Calculated properties

| formula | case | method | mean bond length ⟨r⟩ of the stretching bonds [Å] |
|---|---|---|---|
| α-cristobalite SiO2(101) with 4.9 single silanols per nm² | band of the O-H stretch of weakly hydrogen-bonded OH bonded to Si (the lower in wavenumber of 2 such; 2 modes per cell) at the reacting site before the step O-SiMe3* + Si2Cl6 → O-Si(SiCl3)Cl2* + SiMe3Cl (earlier: SiMe3(NMe2) binds at O-H and loses NMe2 as HNMe2; SiCl3 = trichlorosilyl), 1.6 nm² cell | DFT-PBEsol | 0.984 |